When α-Zr [P63/mmc] (DFT-r2SCAN optimised crystal structure) is calculated with r²SCAN + spin-orbit coupling, the mean Fermi velocity vF is 4.80 ×10⁵ m/s. We ran DD-PBE0 + transition-state theory with r²SCAN prefactors on H_i defect in amorphous In-Zn oxide, cation ratio In:Zn = 2:1 (average of all samples) (remark: a learned potential made the glass; the activation energy is too high, to judge by measurements) and found that its log10 of the defect diffusivity in cm²/s, charge +1, 100 °C is -18.8, its log10 of the defect diffusivity in cm²/s, charge +1, 200 °C is -15.1, its log10 of the defect diffusivity in cm²/s, charge +1, 300 °C is -12.7 and its log10 of the defect diffusivity in cm²/s, charge +1, 400 °C is -11.0. We ran transition-state theory on optB88-vdW//r²SCAN+rVV10 on MoO2Cl2 adsorbed on a full inhibitor layer of aniline (bound by aniline + OH* → C6H6N* + H2O; 3.4 per nm²) on amorphous SiO2 surface with an OH density of 4.1 nm⁻² (1.45 nm² surface unit cell) (remark: not checked against measurements; one patch of a glass that a learned potential made; the slab has a lower form; with estimated vibrations) and found that its Arrhenius activation energy of molecular desorption at 400 °C is 0.56 eV, its lg(k_des/s⁻¹), molecular desorption, T = 250 °C is 11.0, its lg(k_des/s⁻¹), molecular desorption, T = 400 °C is 12.2 and its lg(k_des/s⁻¹), molecular desorption, T = 550 °C is 13.0. When [MoO2(C7H5O3)(OH)(H2O)] in water (distorted octahedral, singlet, ligand bound by 1 carboxyl O and 1 phenolic O, protonated at carboxyl O; ligand, in any protonation state: salicylate) is calculated with ωB97M-V/SMD//B3LYP-D4 with no outer waters, the partial charge on Mo from IAO population analysis is 1.87 e, the intrinsic atomic orbital charge on the salicylate ligand is -0.35 e, the ⟨q_IAO(O_oxo)⟩ is -0.62 e, the net IAO charge on coordinated hydroxide is -0.40 e, the IAO-derived charge of the aquo ligand is 0.11 e and the partial charge on the most positive H atom from intrinsic atomic orbital analysis is 0.441 e. We ran r²SCAN+rVV10 on a free-standing α-PbO2-type (Pbcn) TiO2(001) slab with 3 cation layers (clean slab, indexed to a 4.5 × 5.5 × 4.9 Å bulk cell) (remark: not checked against measurements) and found that its surface energy γ (mean of both faces) is 1.67 J/m2 and its magnitude of the vacuum-level offset between the two faces is 0.00 eV. When a Zn atom (bonded to 4 O; 3.13 Å from the defect) at interstitial H (charge +1; as a hydroxyl; nearest metals Zn at 2.3 Å, Zn at 2.5 Å, In at 2.5 Å, In at 2.7 Å and In at 2.9 Å) in amorphous In-Ga-Zn oxide (In:Ga:Zn = 5:1:6) is calculated with r2SCAN (remark: not checked against measurements; a learned potential made the glass; without the cell's charged background, about 0.2 eV higher per unit of positive charge; with the core hole its sign may differ), the Zn 1s XPS binding energy shift (initial-state approximation) referenced to the mean of all Zn sites in the defect-free film is 0.20 eV and the Zn 1s BE shift (initial state only, same atom, defective minus pristine) is 0.11 eV. We ran r²SCAN+rVV10 on polar orthorhombic (Pca21) ZrO2 with La on 6.25% of the cation sites and Ta on 6.25% of the cation sites (stress-free, one quasi-random Zr28La2Ta2O64 cell, single domain, axis 1 the long one and 3 along the polarization as counted from fluorite) (remark: not checked against measurements) and found that its piezoelectric tensor component d33 is -3.6 pm/V, its piezoelectric tensor component d31 is -3.6 pm/V, its piezoelectric tensor component d32 is -2.4 pm/V, its piezoelectric tensor component d15 is -3.3 pm/V, its piezoelectric tensor component d24 is 9.4 pm/V and its thin-film piezoelectric coefficient d33,f along c, substrate-clamped is -5.57 pm/V. When the reaction Si(nPr)Cl3 → SiC3H7Cl* + Cl* + Cl* (in which further bonds part too; Si(nPr)Cl3 = trichloro(propyl)silane) on clean ruthenium (0001) surface (1.01 nm² surface unit cell) is calculated with optB88-vdW//r²SCAN+rVV10 (remark: not checked against measurements; other bonds change too), the reaction energy from the separated reactants to the adsorbed products, with the surface annealed is -3.47 eV. When the reaction Mo(cht)(CO)3 → Mo(cht)(CO)3* (between the inhibitors; Mo(cht)(CO)3 = tricarbonyl(cycloheptatriene)molybdenum) at a full inhibitor layer of ethanol (bound by EtOH → C2H5O* + ½ H2; 5.9 per nm²), less one molecule per cell, on clean molybdenum (110) surface (surface cell area 1.54 nm², p = 10 Pa) is calculated with transition-state theory on r²SCAN+rVV10 (remark: not checked against measurements; from a constrained structure, not a true saddle; the inhibitors move aside, over an unknown barrier; the reference layer relaxed to a lower form; the top may be a constrained point on the way into the layer; with estimated vibrations), the log10(net TOF / s⁻¹) at 150 °C, without competing reactions is -9.4, the log10(net TOF / s⁻¹) at 250 °C, without competing reactions is -8.4 and the log10(net TOF / s⁻¹) at 350 °C, without competing reactions is -7.7. We ran HSE06 + Boltzmann transport with a constant relaxation time on YPdZn [Pnma] (at the r2SCAN equilibrium geometry, lattice constants ordered b < a < c) (remark: the same calculation in r2SCAN missed its lab check on Hall coefficients for a constant mean free path; so anisotropic that a polycrystal's value can lie far from the mean) and found that its normal Hall coefficient at 295 K (low field along a, negative for n-type conduction) is 2.07 ×10⁻¹⁰ m³/C, its ordinary RH (B ∥ b, B → 0, 295 K) is 4.80 ×10⁻¹⁰ m³/C, its RH (ordinary, B → 0, B ∥ c, T = 295 K, negative if electron-like) is 1.85 ×10⁻¹⁰ m³/C and its directionally averaged low-field Hall coefficient R0 at T = 295 K is 2.91 ×10⁻¹⁰ m³/C. We ran r²SCAN+rVV10 on the reaction HfCp2Me2 → Hf(C5H5)2Me* + Me* (HfCp2Me2 = bis(cyclopentadienyl)dimethylhafnium) at a full inhibitor layer of pyridine (bound by pyridine → C5H4N* + ½ H2; 4.7 per nm²) on clean tungsten (110) surface (1.48 nm² surface unit cell) (remark: the reference layer relaxed to a lower form) and found that its Bader charge on the reacting W atom in the transition state is 0.14 e, its Bader charge on the reacting Hf atom in the transition state is 2.11 e and its Bader charge on the reacting C atom in the transition state is -0.35 e. When Pca2₁ ZrO2 with 12.5% Sc on cation sites and 6.25% F on anion sites (stress-free, one SQS (Zr28Sc4O60F4), homogeneous switching, polar layers become spacers and spacers become polar) is calculated with LDA (remark: the same calculation in r2SCAN+rVV10 missed its lab check; real films switch at far lower fields), the forward-switching intrinsic Ec, from the steepest gradient of the energy–polarization path is 11.9 MV/cm and the intrinsic coercive field from the maximum slope of the switching path, backward is 6.0 MV/cm.